Calculated properties

We ran harmonic transition-state theory on optB88-vdW//rev-vdW-DF2 on the reaction Ni(iPr-amd)2* → Ni(CH3CH(CH3)NC(CH2)NCH(CH3)CH3)(iPr-amd)* + H* on Ni/Si-terminated NiSi(111) precovered with 2.6 H per nm² (1.54 nm² cell, iPr-amd: N,N'-diisopropylacetamidinate) (remark: the same calculation in rev-vdW-DF2 missed its lab check on clean surfaces' barriers; the layer rearranges into a higher form than its reference, and a lower one may exist; may be too fast, as any rise to the separated fragments isn't counted) and found that its log10 of the probability of reaction per impinging gas molecule at 300 °C, provided the layer does not block it is 0.0.

When wurtzite-structure GaN containing 8.33 at.% calcium and 8.33 at.% titanium relative to total cations ((0001) film, biaxial strain ε = +2%, one Ga₄₀Ca₄Ti₄N₄₈ quasirandom cell, no domain walls) is calculated with GGA-PBEsol (remark: the same calculation in r2SCAN+rVV10 missed its lab check), the piezoelectric charge constant d33,f of a clamped film, perpendicular to the film plane is 5.71 pm/V.

When zinc blende AlN with Y on 4.17% of the cation sites (stress-free, one quasi-random Al46Y2N48 cell) is calculated with DFT-LDA (remark: not checked against measurements), the energy difference from the wurtzite phase, E − E_wurtzite is 52.7 meV per formula unit.

When O at the coincidence interface of Rh(111) with Ti-terminated TiN(111) (most stable site, one solute atom per 1.00 nm², matched at 16:13 surface cells, rotated by 13.9°, TiN strained by -0.4% and -0.4%) is calculated with r²SCAN (remark: an idealized interface, with no sites tried inside the TiN), the minimum O-Ti distance from the solute is 1.97 Å, the minimum O-Rh distance from the solute is 2.24 Å, the minimum O-N distance from the solute is 2.63 Å, the QTAIM charge of the O solute is -1.19 e and the Voronoi volume VV of solute O is 9.5 Å3.

We ran HSE on an O vacancy holding two H in amorphous In-Zn oxide (In:Zn = 5:1) (Fermi level at the conduction band minimum, against ½O2 and ½H2) (remark: a learned potential made the glass; not checked against measurements) and found that its std. dev. of formation energy over sites, q = +2 is 0.36 eV and its std. dev. of formation energy over sites, q = 0 is 0.40 eV.

We ran r²SCAN on interfacial Ag in the Cu(111)/Ti-TiN(111) coincidence interface (Ti-terminated TiN) (areal solute density 1/0.66 nm⁻², commensurate 4:3 surface cells, θ = 30°, ε(TiN) = -2.4%, -2.4%) (remark: not checked against measurements; an idealized interface, with no sites tried inside the TiN; the conductor would break within itself first) and found that its surface segregation energy E_seg^surf relative to substitution in bulk Cu, solute on the TiN fracture surface (negative if bound) is -0.67 eV.

When the ligand transfer O* + NbCl5 → O-NbCl4* + Cl*, which hands Cl to a top Zn atom (originally bonded to 3 O) on clean (101̄0)-oriented slab of wurtzite ZnO (surface unit cell of 1.34 nm²) is calculated with rev-vdW-DF2//r2SCAN+rVV10 (remark: not checked against measurements), the pre-reaction adsorption energy, negative for a bound state is -3.33 eV, the reaction energy ΔEr from the isolated reactants to the product is -3.51 eV and the lowest reaction energy found among the sites, separated reactants to product is -3.60 eV.

When HfI4 adsorbed on a full inhibitor layer of butanethiol (bound by BuSH → C4H9S* + ½ H2; 5.7 per nm²) on bare Ru(0001) (1.57 nm² cell, gas at 10 Pa) is calculated with transition-state theory on optB88-vdW//r2SCAN+rVV10 (remark: not checked against measurements; with estimated vibrations), the log10 of the fractional coverage of physisorbed or chemisorbed intact molecules in equilibrium with the gas at 250 °C, not counting reactions is -9.1.

We ran r²SCAN on one S atom captured by the Al monovacancy in RuAl (space group No. 221) (8 Ru and 6 Al around the sulfur atom) (remark: rough, from a coarse k-mesh) and found that its relaxation volume ΔV_rel is -2.1 Å3.

We ran r2SCAN ΔSCF on C on Si's site next to Mg on Si's site in alpha-quartz SiO2 (space group P3221) (charge -2, atom: O with 1 C at 1.28 Å and 1 Mg at 1.93 Å, 1.3 Å from the defect) (remark: such values missed their lab check) and found that its O 1s core-level binding energy shift from the defect-free crystal is -3.12 eV, its initial-state contribution to the O 1s core-level shift relative to the perfect crystal is -3.07 eV and its final-state contribution to the O 1s core-level shift relative to the perfect crystal is -0.05 eV.

We ran RPA@PBEsol//r2SCAN+rVV10 on atomic N adsorbed on W(110), with half a layer of O in threefold hollows (2×1) (surface concentration 0.88E14 cm-2) (remark: not checked against measurements; a bond of the surface opens) and found that its E_ads (negative for stable adsorption) is -5.87 eV.

When As migration by the interstitial mechanism in bixbyite In2O3 (space group Ia-3) (path: the lowest for long-range travel, charge +3) is calculated with r²SCAN (remark: a rival form or path lies close; it may have changed its form; not checked against measurements), the migration energy at -2% biaxial strain in the (001) plane for the most favorable orientation is 1.719 eV and the migration energy at +2% biaxial strain in the (001) plane for the most favorable orientation is 1.608 eV.

We ran LAK on r2SCAN geometries on an H atom (neighbours In at 1.89 Å (which has 4 O), In at 1.96 Å (5 O); nearest O at 2.55 and 2.56 Å) at interstitial H (charge -1; as H on metal; nearest metals In at 1.9 Å, In at 2.0 Å, Ga at 2.6 Å, In at 2.9 Å and Ga at 3.4 Å) in amorphous ternary oxide containing indium and gallium in a mole ratio of 1 to 1 (remark: such values missed their lab check, which had only other elements; a learned potential made the glass; usually not the lowest form at this charge; includes a lasting rearrangement of the glass) and found that its ²H QCC (C_Q) is 0.062 MHz and its electric field gradient asymmetry parameter is 0.03.

We ran LAK on r2SCAN geometries on Cd-doped GaN (P63mc, 6.25% of Ga sites substituted, 2.7×10²¹ cm⁻³) (neutral dopants arranged periodically, fixed undoped r2SCAN cell, without spin-orbit interaction) (remark: not checked against measurements; its carriers are neither clearly free nor bound; the valence band edge is ill-defined) and found that its doping-induced valence-band-edge shift ΔEv for the lowest split component (minority spin) is -0.171 eV, its spectral weight of the lowest-lying minority-spin level derived from the valence-band edge is 56 %, its doping-induced valence-band-edge shift ΔEv for the second-lowest split component (minority spin) is 0.643 eV and its host VBM character of the second-lowest VBM-derived minority-spin level is 37 %.

When a Cl atom (in Cl5Si2; bonded to Si; accepting an H bond from O; Cl-Si 2.19 Å; one of 3 alike) of the adsorbed product of the step O-H* + Si2Cl6 → O-Si(SiCl3)Cl2* + HCl (SiCl3 = trichlorosilyl) on hydroxyl-terminated α-Al₂O₃(0001) at a bridging OH coverage of 15.3 nm⁻² (areal coverage of 0.73 per square nanometer) is calculated with r2SCAN ΔSCF on r2SCAN+rVV10 geometries (remark: not checked against measurements; the product may have lower forms), the Cl 2p3/2 BE shift (reference: Cl attached to Si in Si₂Cl₆ vapor) is -4.01 eV, the Cl 2p3/2 binding-energy shift excluding final-state relaxation, relative to Cl bound to Si in gaseous Si₂Cl₆ is -2.98 eV and the electronic relaxation part of the chlorine 2p3/2 XPS shift, referenced to Cl attached to Si in Si₂Cl₆ vapour is -1.03 eV.

We ran HSE06 on r2SCAN+rVV10 geometries on antipolar orthorhombic Pbca Hf₀.₅Zr₀.₅O₂ with an aluminum cation fraction of 6.25% and a compensating oxygen-vacancy concentration of 1.56% of O sites (coherent with the (001) plane of the polar phase at -3% biaxial strain, in its own most stable orientation, one SQS supercell (Hf₁₅Zr₁₅Al₂O₆₃)) (remark: not checked against measurements) and found that its calculated band gap (counting any defect levels) is 5.27 eV.

When gaseous MoCl3(OMe) (name: trichloro(methoxo)molybdenum) is calculated with ωB97X-D3(BJ), the maximum Hirshfeld atomic spin population for Cl is 0.16 and the OCH3 group spin population (Hirshfeld) is 0.09.

We ran r2SCAN + T-matrix and Boltzmann transport on Sn on Zr's site in monoclinic ZrO2 (space group P21/c) (neutral, 1e20 defects/cm³) (remark: this method missed its lab check; the host's anharmonic force constants fit less well than usual) and found that its defect contribution to the mean phonon scattering rate at 1.5 THz is 1.9 ns⁻¹, its defect contribution to the mean phonon scattering rate at 2 THz is 8.3 ns⁻¹, its defect contribution to the mean phonon scattering rate at 3 THz is 61 ns⁻¹, its defect contribution to the mean phonon scattering rate at 4 THz is 36 ns⁻¹, its defect contribution to the mean phonon scattering rate at 6 THz is 25 ns⁻¹ and its defect contribution to the mean phonon scattering rate at 8 THz is 42 ns⁻¹.

When a surface W atom (bonded to 3 C; level with the surface's top heavy atom; one of 12 alike) of bare WC(0001), ending in W is calculated with PBEsol ΔSCF on r2SCAN+rVV10 geometries (remark: its lab check passed, but had no case like this; the slab is probably too thin, so it may be 0.4 eV off; its calibration, in a metal, may not carry over), the W 4f7/2 binding energy (referenced to the Fermi level, calibrated to one measured line) is 31.35 eV.

When the etch step *AsH2 + *AsH → *As + AsH3(g) (AsH3 forming from AsH2 and a neighbouring AsH; once the site has reacted with 3 HF) on bare In0.5Ga0.5As(110) (1.46 nm² cell) is calculated with RPBE//r2SCAN+rVV10 (remark: not checked against measurements; other bonds change too; the alloy is an ordered stand-in; the initial surface may have a lower form), the E_rxn to the separated products, best site found is 0.49 eV.

When interstitial H in amorphous In-Ga-Zn oxide (In:Ga:Zn = 1:3:2) (168-atom sample no. 2) is calculated with HSE (remark: a learned potential made the glass; the activation energy is too high, to judge by measurements), the activation energy for long-range migration out of the deepest trap site, charge +1 is 1.38 eV.

When substitutional Sn on the P site in cubic AlP (net charge -1 per defect, number density 1 x 10^20/cm^3, scattering by free charge carriers excluded) is calculated with r2SCAN + T-matrix and Boltzmann transport (remark: this method missed its lab check on dopants that give free carriers; the defect's scattering is probably a little low), the lattice contribution to the thermal conductivity at 200 K is 58.4 W/m·K, the lattice contribution to the thermal conductivity at 400 K is 34.5 W/m·K and the lattice contribution to the thermal conductivity at 600 K is 24.9 W/m·K.

We ran r2SCAN+rVV10 on the etch step (*Si)2SiF2 → the surface without it + SiF2(g) (SiF2 leaving; once the site has reacted with 1 F2) on Si(111) covered by 1 ML F (one per top Si atom) (surface unit cell of 1.15 nm²) (remark: this method missed its lab check on desorption; an adsorbed atom starts beneath the surface; other bonds change too) and found that its energy of reaction with the products at infinite separation is 2.76 eV and its E_des(product) is 0.32 eV.

We ran rev-vdW-DF2//r2SCAN+rVV10 on the reaction Ru(tmm)(CO)3 → Ru(tmm)(CO)2* + CO (Ru(tmm)(CO)3 = tricarbonyl(trimethylenemethane)ruthenium) at a full inhibitor layer of butanethiol (bound by BuSH + OH* → C4H9S* + H2O; 2.7 per nm²), less one molecule per cell, on a-TiO₂ with a surface OH coverage of 4.1 per nm² (1.46 nm² surface unit cell) (remark: not checked against measurements; one patch of a glass that a learned potential made) and found that its adsorbed-product state energy with respect to the isolated reactants is 0.93 eV and its overall energy change of reaction from isolated reactants to isolated products is 1.05 eV.